We ran DFT (PBEsol) on Li4CuNF2 (Immm) and found that its formation energy is -1.5 eV per atom.

When Ga2SSe2 (Imm2) is calculated with PET-OMAD-S (machine-learned potential), the formation energy is -0.6 eV per atom.

We ran r2SCAN meta-GGA on K2SnWO6 (Fm-3m) and found that its formation energy is -2.2 eV per atom.

When InAl5AsSb5 (P3m1) is calculated with rev-vdW-DF2 (remark: doubtful: it includes the strain energy of another functional's geometry), the formation energy is -0.2 eV per atom.